1. low-density a-InGaZnO4 (ρ = 5.24 g/cm³), O atom (bonded to 1 In and 2 Zn; to 2 In and 2 Zn without the defect; 1.67 Å from the defect) at interstitial H (charge -1; as a hydroxyl; nearest metals Ga at 2.5 Å, Zn at 2.5 Å, In at 2.7 Å, Zn at 3.0 Å and In at 3.1 Å): DFT (r2SCAN) (remark: not checked against measurements; a learned potential made the glass; it may ionize in a larger cell; metals trap two of the electrons, and in HSE06 such forms are almost never as stable as charge +1; includes a lasting rearrangement of the glass; without the cell's charged background, about 0.2 eV higher per unit of positive charge; with the core hole its sign may differ) initial-state O 1s core-level binding energy shift relative to the O average in the defect-free film -0.40 eV, O 1s binding energy shift without final-state effects, relative to the same atom in the absence of the defect -0.94 eV